Relaxed structures from a DFT study of the gas-phase ligand exchange WOF4 + Al(C2H5)3 → WO(C2H5)F3 + Al(C2H5)2F

They can include metastable forms and fragments. Learned potentials proposed many of the starting structures.

The products' complex (1 Al, 6 C, 4 F, 15 H, 1 O and 1 W atoms, singlet), relaxed in ωB97X-D3(BJ):
28
pbc="F F F"
W -1.708 -1.566 -0.864
F -0.948 -0.436 0.689
F -1.908 -2.157 -2.586
F -0.335 -0.031 -1.662
F -2.774 -0.02 -0.871
O -2.615 -2.633 0.046
Al 0.081 0.871 -0.159
C -0.829 2.591 -0.082
H -1.679 2.514 0.62
H -0.146 3.337 0.365
C -1.333 3.095 -1.446
H -1.835 4.074 -1.373
H -2.053 2.39 -1.891
H -0.508 3.21 -2.17
C 0.122 -2.562 -0.493
H 0.937 -2.035 -1.01
H -0.121 -3.464 -1.096
C 0.501 -2.954 0.929
H -0.312 -3.504 1.425
H 1.399 -3.592 0.931
H 0.725 -2.063 1.533
C 1.926 0.563 0.394
H 2.265 -0.461 0.158
H 2.587 1.232 -0.187
C 2.109 0.843 1.897
H 3.154 0.726 2.229
H 1.802 1.869 2.159
H 1.498 0.163 2.515

An intermediate (1 Al, 6 C, 4 F, 15 H, 1 O and 1 W atoms, singlet), relaxed in ωB97X-D3(BJ):
28
pbc="F F F"
W -2.112 -1.383 0.655
F -2.471 0.301 1.336
F -1.422 -2.654 -0.499
F -0.222 -1.122 1.277
F -3.751 -1.435 -0.183
O -2.419 -2.322 2.003
Al 0.447 0.163 0.076
C 0.564 1.775 1.173
H 1.056 2.58 0.596
H -0.439 2.159 1.424
C 1.361 1.51 2.463
H 1.476 2.414 3.085
H 2.377 1.138 2.247
H 0.871 0.747 3.092
C 2.001 -0.639 -0.793
H 2.854 -0.577 -0.092
H 2.294 -0.001 -1.648
C 1.815 -2.09 -1.263
H 0.989 -2.185 -1.987
H 2.717 -2.497 -1.75
H 1.571 -2.76 -0.422
C -1.182 0.078 -1.232
H -0.548 -0.358 -2.027
H -2.152 -0.392 -1.482
C -1.381 1.589 -1.467
H -1.867 1.787 -2.436
H -2 2.034 -0.674
H -0.427 2.142 -1.472

An intermediate (1 Al, 6 C, 4 F, 15 H, 1 O and 1 W atoms, singlet), relaxed in ωB97X-V:
28
pbc="F F F"
W -2.125 -1.377 0.642
F -2.491 0.304 1.326
F -1.427 -2.646 -0.508
F -0.236 -1.114 1.28
F -3.763 -1.438 -0.198
O -2.429 -2.318 1.99
Al 0.473 0.154 0.088
C 0.596 1.78 1.173
H 1.106 2.574 0.594
H -0.411 2.178 1.397
C 1.361 1.537 2.489
H 1.462 2.455 3.094
H 2.384 1.16 2.306
H 0.854 0.788 3.122
C 2.016 -0.666 -0.793
H 2.871 -0.62 -0.091
H 2.317 -0.014 -1.639
C 1.829 -2.109 -1.291
H 1.004 -2.192 -2.02
H 2.734 -2.505 -1.786
H 1.585 -2.797 -0.464
C -1.186 0.08 -1.213
H -0.554 -0.349 -2.016
H -2.151 -0.407 -1.462
C -1.412 1.587 -1.457
H -1.9 1.77 -2.429
H -2.041 2.029 -0.668
H -0.467 2.157 -1.465

The reactants' complex (1 Al, 6 C, 4 F, 15 H, 1 O and 1 W atoms, singlet), relaxed in ωB97X-D3(BJ):
28
pbc="F F F"
W 1.713 0.918 1.984
F 3.432 1.547 1.812
F 0.019 0.271 1.378
F 2.322 -0.787 1.621
F 1.078 2.592 1.535
O 1.502 0.882 3.632
Al -0.856 -0.489 -0.375
C -2.281 0.855 -0.529
H -2.972 0.524 -1.328
H -2.895 0.846 0.391
C -1.803 2.285 -0.827
H -2.634 3.003 -0.942
H -1.211 2.329 -1.757
H -1.158 2.675 -0.021
C 0.753 -0.195 -1.502
H 0.356 0.035 -2.51
H 1.337 -1.122 -1.626
C 1.694 0.948 -1.102
H 2.376 0.643 -0.277
H 2.417 1.229 -1.887
H 1.164 1.872 -0.826
C -1.274 -2.303 0.249
H -1.899 -2.232 1.159
H -1.935 -2.777 -0.503
C -0.061 -3.209 0.512
H -0.345 -4.222 0.844
H 0.559 -3.328 -0.393
H 0.6 -2.791 1.289
